1. Cu diffusion along the Σ5 (310)[001] symmetric tilt grain boundary in fcc Al: RPBE (remark: the same calculation in r2SCAN missed its lab check) segregation energy from the Al lattice interior, most stable bulk site as reference (negative = stable segregation) -0.34 eV